Calculations on butylphosphonic acid adsorbed on amorphous HfO2 with 6.7 OH per nm² (1.19 nm² cell, gas at 10 Pa) with transition-state theory on optB88-vdW//r2SCAN+rVV10 (remark: not checked against measurements; one patch of a glass that a learned potential made) yield a log10 of the equilibrium fractional coverage of the molecular (non-dissociated) precursor state at 250 °C, ignoring its reactions of 0.0.
Calculations on bis(ethylcyclopentadienyl)ruthenium adsorbed on a full inhibitor layer of diethyl disulfide (bound by Et2S2 → 2 C2H5S*; 2.5 per nm²), less one molecule per cell, on bare Ru(0001) (1.57 nm² cell, gas at 10 Pa) with transition-state theory on optB88-vdW//r2SCAN+rVV10 (remark: not checked against measurements; with estimated vibrations) yield a log10 of the equilibrium fractional coverage of the molecular (non-dissociated) precursor state at 250 °C, ignoring its reactions of -3.1.
Calculations on HfCl4 adsorbed on a full inhibitor layer of (dimethylamino)trimethylsilane (bound by SiMe3(NMe2) + H* → SiC3H9* + C2H7N; 3.4 per nm²) on amorphous TiO2 with 4.1 OH per nm² (1.46 nm² cell, gas at 10 Pa) with transition-state theory on optB88-vdW//r2SCAN+rVV10 (remark: not checked against measurements; it binds more strongly between the inhibitors; one patch of a glass that a learned potential made; rates may be too high at low temperature; with estimated vibrations) yield a log10 of the equilibrium fractional coverage of the molecular (non-dissociated) precursor state at 250 °C, ignoring its reactions of -7.7.
Calculations on (benzene)(1,3-cyclohexadiene)ruthenium adsorbed on a full inhibitor layer of bis(dimethylamino)dimethylsilane (bound by SiMe2(NMe2)2 + H* → SiC4H12N* + C2H7N; 2.1 per nm²) on amorphous SiO2 surface with an OH density of 4.1 nm⁻² (1.45 nm² slab cell, gas phase at 10 Pa) with transition-state theory on HSE06-D3(BJ)//r2SCAN+rVV10 (remark: not checked against measurements; one patch of a glass that a learned potential made; the slab has a lower form; with estimated vibrations) yield a log10 of the equilibrium fractional coverage of the molecular (non-dissociated) precursor state at 250 °C, ignoring its reactions of -7.2.
With transition-state theory on HSE06-D3(BJ)//r2SCAN+rVV10, we obtain for tricarbonyl(trimethylenemethane)ruthenium adsorbed on a full inhibitor layer of acetylacetone (enol) (bound by Hacac + OH* → C5H7O2* + H2O; 3.0 per nm²) on hydroxylated m-ZrO2(-111) slab carrying 4.5 bridging OH per nm² (1.33 nm² slab cell, gas phase at 10 Pa) (remark: not checked against measurements; with estimated vibrations) a log10 of the equilibrium fractional coverage of the molecular (non-dissociated) precursor state at 250 °C, ignoring its reactions of -9.7.
With transition-state theory on optB88-vdW//r2SCAN+rVV10, we obtain for WCl5 adsorbed on a full inhibitor layer of acetylacetone (enol) (bound by Hacac + OH* → C5H7O2* + H2O; 3.6 per nm²) on amorphous Al2O3 surface with an OH density of 7.2 nm⁻² (1.11 nm² slab cell, gas phase at 10 Pa) (remark: not checked against measurements; one patch of a glass that a learned potential made; the slab has a lower form; with estimated vibrations) a log10 of the equilibrium fractional coverage of the molecular (non-dissociated) precursor state at 400 °C, ignoring its reactions of -7.0.
Calculations on MoCl5 adsorbed on a full inhibitor layer of pivalic acid (bound by tBuCOOH + NH2* → C5H9O2* + NH3; 3.4 per nm²), less one molecule per cell, on amorphous Si3N4 with surface densities of 4.3 NH2 and 4.3 NH per nm² (1.16 nm² slab cell, gas phase at 10 Pa) with transition-state theory on optB88-vdW//r2SCAN+rVV10 (remark: not checked against measurements; one patch of a glass that a learned potential made; the slab has a lower form; with estimated vibrations) yield a log10 of the equilibrium fractional coverage of the molecular (non-dissociated) precursor state at 400 °C, ignoring its reactions of -5.6.
With transition-state theory on optB88-vdW//r2SCAN+rVV10, we obtain for tricarbonyl(trimethylenemethane)ruthenium adsorbed on a full inhibitor layer of hexanethiol (bound by HexSH → C6H13S* + ½ H2; 5.6 per nm²) on TiN(100) (clean surface) (1.78 nm² slab cell, gas phase at 10 Pa) (remark: not checked against measurements; its electronic state is in doubt; with estimated vibrations) a log10 of the equilibrium fractional coverage of the molecular (non-dissociated) precursor state at 250 °C, ignoring its reactions of -10.6.
Calculations on tricarbonyl(trimethylenemethane)ruthenium adsorbed on a full inhibitor layer of (dimethylamino)trimethylsilane (bound by SiMe3(NMe2) → SiC5H14N* + ½ H2; 2.0 per nm²) on clean molybdenum (110) surface (1.54 nm² slab cell, gas phase at 10 Pa) with transition-state theory on rev-vdW-DF2//r2SCAN+rVV10 (remark: not checked against measurements; it binds more strongly between the inhibitors; its electronic state is in doubt; with estimated vibrations) yield a log10 of the equilibrium fractional coverage of the molecular (non-dissociated) precursor state at 250 °C, ignoring its reactions of -12.3.
With transition-state theory on r2SCAN+rVV10, we obtain for aniline adsorbed on bare Pt(111) (1.07 nm² cell, gas at 10 Pa) (remark: its electronic state is in doubt) a log10 of the equilibrium fractional coverage of the molecular (non-dissociated) precursor state at 250 °C, ignoring its reactions of 0.0.
Calculations on acetic acid adsorbed on Cu2O(100) with 5.6×10¹⁴ cm⁻² bridging OH (copper native oxide model) (1.43 nm² slab cell, gas phase at 10 Pa) with transition-state theory on r2SCAN+rVV10 (remark: not checked against measurements) yield a log10 of the equilibrium fractional coverage of the molecular (non-dissociated) precursor state at 250 °C, ignoring its reactions of -4.6.
Calculations on tricarbonyl(cycloheptatriene)molybdenum adsorbed on a full inhibitor layer of aniline (bound by aniline → C6H6N* + ½ H2; 2.0 per nm²), less one molecule per cell, on clean tungsten (110) surface (1.48 nm² slab cell, gas phase at 10 Pa) with transition-state theory on rev-vdW-DF2//r2SCAN+rVV10 (remark: not checked against measurements; the adsorbed molecule has taken so much charge that it has all but reacted; with estimated vibrations) yield a log10 of the equilibrium fractional coverage of the molecular (non-dissociated) precursor state at 250 °C, ignoring its reactions of 0.0.
With transition-state theory on r2SCAN+rVV10, we obtain for tricarbonyl(cycloheptatriene)molybdenum adsorbed on Si(100)-(2×1), with one H on each dimer atom (1.18 nm² cell, gas at 10 Pa) (remark: not checked against measurements) a log10 of the equilibrium fractional coverage of the molecular (non-dissociated) precursor state at 250 °C, ignoring its reactions of -9.3.
Calculations on HfI4 adsorbed on a full inhibitor layer of acetic acid (bound by AcOH → C2H3O2* + ½ H2; 6.7 per nm²), less one molecule per cell, on bare Cu(111) (1.48 nm² cell, gas at 10 Pa) with transition-state theory on optB88-vdW//r2SCAN+rVV10 (remark: not checked against measurements; with estimated vibrations) yield a log10 of the equilibrium fractional coverage of the molecular (non-dissociated) precursor state at 250 °C, ignoring its reactions of -6.8.
With transition-state theory on optB88-vdW//r2SCAN+rVV10, we obtain for SiH2Cl2 adsorbed on Si0.5Ge0.5(100)-(2×1), with one H on each dimer atom (1.22 nm² cell, gas at 10 Pa) (remark: not checked against measurements; one random arrangement of the alloy) a log10 of the equilibrium fractional coverage of the molecular (non-dissociated) precursor state at 250 °C, ignoring its reactions of -8.6.
With transition-state theory on HSE06-D3(BJ)//r2SCAN+rVV10, we obtain for (dimethylamino)trimethylsilane adsorbed on wz-CoO(0001) with 5.7 bridging OH nm⁻², as a model of the native oxide on cobalt (1.40 nm² slab cell, gas phase at 10 Pa) (remark: not checked against measurements) a log10 of the equilibrium fractional coverage of the molecular (non-dissociated) precursor state at 250 °C, ignoring its reactions of -6.6.